Formula, Case, Theory, Remark, Result
otherwise clean GaN(10-10) at ε∥ = +3.0%, "reaction NH3(g) + CH3* → NH2* + CH4(g) (exchange with a surface group; the molecule's H atom bonds to the surface group's C atom, and the rest of the molecule stays on the surface) at a surface Ga atom, neighbouring N capped by H, 1.40 nm² simulation cell", r²SCAN+rVV10, -, d(H–C) at the TS (bond formed) 1.26 angstrom; TS bond length of the N–H bond that is cleaved 1.57 angstrom; TS bond length of the Ga–C bond that is cleaved 2.25 angstrom; minimum possible magnitude of the imaginary frequency at the saddle point 809 1/cm
fluorine–iodine neutral-atom pair in isolation, "lowest state found, E(AB) − E(A) − E(B)", scalar-relativistic r²SCAN, not checked against measurements, interaction energy at a separation of 1.1 Å 43.37 eV; interaction energy at a separation of 1.2 Å 24.12 eV; interaction energy at a separation of 1.3 Å 12.48 eV; interaction energy at a separation of 1.4 Å 5.512 eV; interaction energy at a separation of 1.5 Å 1.400 eV; interaction energy at a separation of 1.6 Å -0.957 eV
gaseous Li(Me-amd), "name: (N,N'-dimethylacetamidinato)lithium", B2GP-PLYP-D3(BJ)//ωB97X-D3(BJ), not checked against measurements, vertical ionization potential 6.85 eV; adiabatic IP 6.60 eV
InGaZnO4 quenched into the amorphous state at 3 K ps⁻¹, "O atom (bonded to 1 In and 2 Zn at 1.90 to 2.09 Å), quenched, defect-free, sample ID 7", r²SCAN with semicore states, "such values missed their lab check; a learned potential made the glass; the sign means little, as η is near 1", ¹⁷O C_Q 4.31 MHz
alpha-Ga2O3, palladium substitutional on gallium, r²SCAN with HSE06 band edges, -, "zero-phonon transition energy for hole capture by the q = 0 defect 2.97 eV; lattice reorganization energy λ (h⁺ capture, initial q = 0) 1.06 eV; mean energy of the phonons coupled to hole capture by a centre of charge 0 61 meV; lower bound on the Huang–Rhys factor S for hole capture in charge state 0 17.3; classical barrier ΔEb for non-radiative hole capture in the 0 charge state 0.85 eV; full width at half maximum of the emission band at 300 K for hole capture at charge 0 0.66 eV"
wurtzite CuH, -, r²SCAN+rVV10//rev-vdW-DF2, on a k-mesh that can miss the band edges, calculated Eg 0.7 eV
AlN, "germanium substitutional on aluminum, defect charge of +1", HSE06, -, on-site IFC of Ge (softest axis) 28.4 eV/Å²; middle eigenvalue of the on-site force-constant matrix of Ge 30.6 eV/Å²; largest eigenvalue of the on-site force-constant matrix of Ge 30.6 eV/Å²
Zn at the Σ5 (310)[001] symmetric tilt grain boundary in fcc Cu, "most stable site, one solute atom per 0.81 nm²", r²SCAN, -, nearest Cu neighbour distance from the Zn solute 2.58 angstrom; Bader charge on the Zn solute atom 0.35 e; V_Vor(Zn solute) 14.4 Å^3